compound	space group	case	experimental value	functional	remark	result
SnGe₃Si₂N₈	No. 6	neutral antisite Sn on the Ge sublattice (SnGe) (site 3 of 3), 28-atom cell	-	r²SCAN	-	computed width of the largest electronic gap close to EF 2.498 eV; computed highest occupied to lowest unoccupied eigenvalue gap 2.498 eV
Co2Pd	P-3m1	(11-20) surface, 5.1 Å film	-	MEAM (force field)	-	surface energy γ 2.07 J/m^2
(1 1 0)-oriented NiCoSi₂ surface	No. 25	4.4 Å film	-	LDA	doubtful: it includes the strain energy of another functional's geometry	surface energy γ 1.72 J/m^2
YLuO3	R3c	-	-	PBE	-	cell parameter a 5.718 Å; c lattice constant 14.98 Å; crystal density 7.329 g/cm^3; average nearest-neighbor distance ⟨dNN⟩ 2.196 Å
4H-ZnS	P63mc	(11-20) surface, 3.8 Å film	ZnS (phase not stated): electron affinity 4 eV	RPBE	-	EA 2.63 eV
InSc₄Y₃N₈	No. 6	neutral antisite Y on the Sc sublattice (YSc) (site 3 of 4), 32-atom cell, from the pure elements	-	MACE-MPA-0 (machine-learned potential)	-	E_f 0.48 eV
(0 1 0)-oriented Zn₃Mg₃SSe₅ surface	No. 8	18.5 Å film	-	PBE	-	average nearest-neighbor distance ⟨dNN⟩ 2.460 Å; separation of the film's two opposite outermost atomic planes 16.98 Å; closest atom–atom distance 2.340 Å
BaNi2AsP	I4mm	(100) surface, 7.9 Å film	-	WC	doubtful: it includes the strain energy of another functional's geometry	surface energy γ 0.85 J/m^2
Cu₂BaAs₂	No. 139	-	-	PBEsol	-	density of states within about 0.4 eV of the Fermi energy 0.438 states/eV per atom
ZnCu	No. 166	substitutional Ga on the Zn site (GaZn), 1 in 16	-	vdW-DF2	-	density of states within about 0.4 eV of the Fermi energy 0.252 states/eV per atom
Si₂GeN₄	No. 11	-	-	PBEsol	-	volume per atom 11.1 Å3/atom
(1 1 0)-oriented Co₂MoNb₃ surface	No. 42	8.5 Å film	-	PBEsol	-	surface energy γ 2.96 J/m^2